Simulation summary

Formula, Symmetry, Case, Theory, Result
BiGaPSb, Pmm2, in the InGaPSb lattice, GGA-PBEsol, density of states within about 0.2 eV of the Fermi level 0.314 states/eV per atom; mean Fermi velocity 5.735 10⁵ m/s
SrZrCo₄Ge₄, C2/m, -, GGA-PBEsol, volume 15.4 Å³/atom